DFT results

Within r2SCAN on r2SCAN+rVV10 geometries, a Zr atom (bonded to 4 Cl, and to 2 O of the surface) of intact adsorbed ZrCl4 on bare a-InGaZnO4 (adsorbate coverage of 0.86 per nm²) (remark: one small patch, and a learned potential made the glass) is found to have a Bader charge on Zr in the ground state of 2.50 e, a Q_Bader of Zr (final state, incl. core-hole charge) of 2.45 e and an adsorbate Bader electron gain in the core-hole state (overstates charge transfer) of 0.43. Within r2SCAN on HSE06 geometries, tin at the silicon position neighboring fluorine at the oxygen position in α-quartz SiO2 (P3221) (charge 0, spin 1/2, about C1 symmetry, nucleus: O with 1 Si at 1.61 Å and 1 Sn at 1.96 Å, 1.96 Å from the atom with the most spin) is found to have a ¹⁷O quadrupolar coupling constant CQ of -4.30 MHz and a Voronoi atomic spin population ρ of 0.114 electrons. an unsupported monoclinic θ-Al2O3(100) film (C2/m, 6 cation layers) (indexed with a = 11.8 Å, b = 2.9 Å, c = 5.6 Å, clean slab biaxially strained by -2%) was studied in PBEsol on r2SCAN+rVV10 geometries (remark: not checked against measurements), where its surface energy γ (mean of both faces, relative to the equally strained crystal) equals 0.7 J/m², its energy relative to the bulk α (corundum, R-3c) phase without strain equals 230.1 meV per cation, its energy of the equally strained crystal that it was cut from relative to the bulk α (corundum, R-3c) phase without strain equals 124.0 meV per cation and its unsigned vacuum potential jump ΔV_vac between opposite faces equals 0.00 eV. Within r2SCAN+rVV10 on rescaled rev-vdW-DF2 geometries, subsurface H_i in Rh(110) (H in its lowest-energy position at 2.15–4.3 Å depth, 1.6 atoms nm⁻²) (remark: the same calculation in rev-vdW-DF2 missed its lab check on pure metals) is found to have a ΔE_abs for ½ H2(g) → H(abs) (exothermic negative) of 0.30 eV and a relative energy (on-surface hydrogen taken as zero) of 0.79 eV. Within HSE06 on r2SCAN geometries, In on Si's site at the perfect screw dislocation in Si (Fd-3m) (Burgers vector 1/2⟨110⟩, line along ⟨110⟩, core structure: glide set, reconstructed with a double period, one defect per 15.4 Å of line) (remark: not checked against measurements) is found to have an equilibrium charge state q at the dislocation core for EF = E_VBM + Eg/2 of -1 e, a thermodynamically stable defect charge state in bulk, midgap Fermi level of -1 e, a 0/-1 charge-state transition energy at the dislocation core, referenced to the bulk valence band edge of 0.41 eV and a bulk defect level (0/-1) above Ev of 0.13 eV. amorphous HfO2 bearing 6.7 OH per nm², with adsorbed NH3 (intact molecule, surface coverage 0.84 nm^-2) was studied in r2SCAN+rVV10 (remark: one small patch, and a learned potential made the glass), where its d_min(N_ads-Hf_surf) equals 2.42 Å and its largest change in N-H bond length on adsorption equals 0.004 Å. Within DFT (PBEsol), manganese at the copper position in Al2Cu (I4/mcm) (remark: it's magnetic in only some functionals) is found to have a m_loc(Mn defect), sign relative to the total moment of the cell of 1.67 Bohr magnetons. Within PBEsol ΔSCF on r2SCAN geometries, an oxygen self-interstitial neighboring interstitial hydrogen in cubic Y2O3 (charge -1, atom: O with 1 H at 1.01 Å, 4 Y at 2.30 to 2.43 Å and 6 O at 2.44 to 2.68 Å, part of the defect) (remark: such values missed their lab check) is found to have an O 1s core-level shift relative to the perfect crystal of 0.54 eV. C2/m β-Ga2O3 with 4.17% Sc-for-Ga substitution (1.6×10²¹ dopants per cm³) (neutral dopant in a periodic supercell, site coordinated by 6 O, undoped r2SCAN lattice parameters, Cs site symmetry, without SOC) was studied in TASK on r2SCAN geometries (remark: not checked against measurements), where its conduction-band velocity normalised to the undoped value, after correction for supercell folding, at the energy to which one electron per dopant would fill the band equals 0.99, its spectral weight retained by the unfolded CB at the energy that one electron per dopant would fill it to equals 96 %, its Sc character of the conduction band at the Fermi level corresponding to one electron per dopant equals 0.6 % and its projected weight of the undoped conduction band on the atom to be replaced, at the level one electron per dopant would reach equals 2.1 %. Within HISS + transition-state theory with a kT/h prefactor, a regular In-O bond near the interface of amorphous Al2O3 on amorphous InGaZnO4 (2.0 Å into the amorphous InGaZnO4 from interface 1, total charge 0, reaction: In-O + H2O → In-OH + H-O) (remark: one path at one site in one model; the bonds that change differ from those named; not checked against measurements) is found to have a log10(k_forward [s⁻¹]), ZPE included, at 125 °C of 9.4, a log10(k_forward [s⁻¹]), ZPE included, at 400 °C of 11.1, a log10(k_rev/s⁻¹) with zero-point energy correction at 125 °C of 6.9 and a log10(k_rev/s⁻¹) with zero-point energy correction at 400 °C of 9.6. A C atom (bonded to 2 H and 2 C; one of 2 alike) of intact adsorbed Ru(EtCp)2 on Ru(0001) with a quarter monolayer of atomic oxygen adsorbed at hcp hollows in a (2×2) arrangement (adsorbate coverage of 0.99 per nm²) was studied in r2SCAN ΔSCF on r2SCAN+rVV10 geometries (remark: its lab check passed, but had no case like this), where its binding energy of the C 1s photoemission line (zero at the Fermi level, calibrated using one measured line) equals 284.91 eV. Within r2SCAN+rVV10, O-covered cubic TaN(100) at a coverage of 2.6 O atoms/nm², starting from the clean surface (surface area of 0.77 nm² per cell) (remark: a rebuilt layer, which a real surface needn't reach; r2SCAN+rVV10's magnetism here may be an artefact; the starting surface has a lower form) is found to have an initial mean Bader charge of surface Ta later bonded to 1 added O of 1.90 e, a mean QTAIM (Bader) atomic charge of surface Ta in the modified surface, 1 added O attached of 2.46 e, a dbb(Ta–N), mean over intact back bonds, before modification, surface Ta bonded to 1 added O of 2.220 Å and a mean Ta–N back-bond length after modification, intact back bonds of surface Ta bonded to 1 added O of 2.232 Å. The reaction SiMe2(nOct)(NMe2) → SiMe2(nOct)* + NMe2* (SiMe2(nOct)(NMe2) = (dimethylamino)dimethyl(octyl)silane) on Mo(110) (clean surface) (A = 1.54 nm² per cell) was studied in RPBE//r2SCAN+rVV10 (remark: r2SCAN+rVV10 missed its lab check on barriers; crowded by its periodic images), where its energy barrier with respect to the adsorbed state equals 1.15 eV and its ETS relative to the separated reactants equals 2.10 eV. Within ωB97M-V//ωB97X-D3(BJ), gaseous Ni(vtms)(CO)2 (name: dicarbonyl(vinyltrimethylsilane)nickel) (remark: not checked against measurements) is found to have a vertical EA of 0.13 eV, an adiabatic electron affinity EA_ad of 0.38 eV and a vertical detachment energy (VDE) of the anion of 0.71 eV. An In atom (bonded to 5 O; 2.66 Å from the defect) at an O vacancy (charge 0; the missing O was bonded to 4 In; nearest metals In at 2.0 Å, In at 2.0 Å, In at 2.4 Å, In at 2.7 Å and In at 4.0 Å) in In2O3 in the amorphous phase was studied in HSE06 on r2SCAN geometries (remark: such values missed their lab check, which had only other elements; a learned potential made the glass; it may ionize in a larger cell; the sign means little, as η is near 1), where its QCC C_Q for In-115 equals -202 MHz. Within rev-vdW-DF2, NHNH(ads) on W(110) (remark: this method missed its lab check) is found to have an adsorption energy (negative values indicate binding) of -3.88 eV and a formation energy w.r.t. NH3(g) + H2(g) of -0.63 eV.